V2Os3 (I4/mmm, no. 139) | HSE06 | calculated E_gap: 0.00 eV
CsRbMg3SiAs4 (P2, no. 3) | DD-r2SCANH | calculated E_gap: 2.19 eV
OsPSb (Pmn21) | HSE06 | calculated E_gap: 0.91 eV
Ti3W2Zn (Cmmm, no. 65) | LDA | calculated E_gap: 0.00 eV
α-As2Te3 | rVV10 | calculated E_gap: 0.30 eV [measured: band gap = 1.0 eV (298 K)]
Na2HgCl4 (Cmmm, no. 65) | GW (G0W0 from HSE06) | calculated E_gap: 5.14 eV
Pb3SnS4 (R-3m, no. 166), at 2 GPa | GW (G0W0 from r2SCAN) | calculated E_gap: 0.39 eV
PdTeO3 (P21/m), -1% biaxial strain in the (001) plane | DD-r2SCANH | calculated E_gap: 2.13 eV
TiVRuC (P-3m1, no. 164) | PBEsol | calculated E_gap: 0.00 eV
CuAgAl2Se2Te2 (P1, no. 1) | HISS | calculated E_gap: 2.63 eV
cubic perovskite CsPbCl3 | M06-SX | calculated E_gap: 3.19 eV
ordered Mg0.5Hg0.5Te (I-42d, no. 122), at 2 GPa | PBEsol | calculated E_gap: 0.94 eV